First-principles data

BaNiGa2 (space group #63), silver dopant on a nickel site, site fraction 1/8 by r2SCAN+rVV10 (remark: doubtful: it includes the strain energy of another functional's geometry) => substitution energy 0.53 eV
Li2MgGeTe4 (space group #82), iodine dopant on a tellurium site, site fraction 1/16 by HSE12s => calculated widest gap near the Fermi level 0.690 eV, calculated gap between filled and empty levels 0.599 eV, net spin moment of the cell 1 μB, largest spin moment on one atom 0.240 μB
LaYSc6 (space group P-6m2), neutral Y interstitial, 24-atom cell, from the pure elements by r2SCAN+SOC (remark: doubtful: it includes the strain energy of another functional's geometry) => formation energy 1.33 eV
Ti2As (space group #157), neutral arsenic vacancy (site 2 of 2), supercell size: 54 atoms by LDA => density of states within about 0.4 eV of the Fermi level 0.866 states/eV per atom
PdSe2 (space group Pa-3), (001) surface, 9.3 Å film by GGA-PBEsol => surface energy 0.35 J/m2
NaMgAsO4 (space group I-4), Mo substituting for As, 1 in 5 by HSE (remark: doubtful: it includes the strain energy of another functional's geometry) => substitution energy -0.62 eV
BaMg2Bi2 (space group #139), (101) surface, 17.6-Å-thick slab by mBEEF => ionization potential 4.51 eV
Co8Li3ZnGe4 (space group I4/mmm) by GGA-PBEsol => density of states within about 0.4 eV of the Fermi level 0.664 states/eV per atom, shear modulus (Hill average) 85.59 GPa, Young's modulus (Hill average) 213.0 GPa, highest zone-centre vibration of the computed cell 493.1 cm⁻¹, energy of mixing from Co2ZnGe and Co2LiGe in the P4/mmm structure -30.52 meV/atom, Poisson's ratio (Hill average) 0.244